First-principles data

1. α-cristobalite SiO2(101) with 4.9 single silanols per nm², band of the bend of OH bonded to Si (mixed with the Si-O stretch of OH bonded to Si; motion of the slab's own bonds; the 3rd highest in wavenumber of 3 such; one mode per cell) at the reacting site after the step O-H* + SiPh(OMe)3 → O-SiPh(OMe)2* + MeOH, 1.6 nm² cell: PBEsol (remark: such values missed their lab check in r2SCAN+rVV10; another conformer than in r2SCAN+rVV10; the product may have lower forms) harmonic wavenumber 886 cm-1